First-principles data

Crystal	Symmetry	Functional	Mean Bader effective charge QB of Mg [e]	Mean Bader effective charge QB of Cu [e]
Mg-Cu compound MgCu	R-3m	DFT-r2SCAN	1.48	-1.48